DFT results

| Compound | Symmetry | Theory | Result |
|---|---|---|---|
| ordered Mg0.5Zn0.5Y | P4/mmm | DFT-PBEsol | C13 41.59 GPa; C33 56.02 GPa; C44 46.15 GPa; Drude ħω_p (rms average over x, y and z) 2.754 eV; unscreened plasma energy in the basal plane 2.357 eV; ωp ∥ c 3.412 eV |
| W3V | I4/mmm | DFT (r2SCAN) | V/N 15.2 Å3/atom |
| Sn2Zn2SeTe3 | R3m | hybrid DFT (HSE06) | calculated band gap 0.00 eV |
| Hg2Mg2SeS3 | Pm | DFT (r2SCAN) | maximum phonon frequency at Γ (simulation cell) 347.1 cm-1; excess enthalpy over a mechanical mixture of Pmn21 MgHgSe2 and Pmn21 MgHgS2 14.73 meV/atom |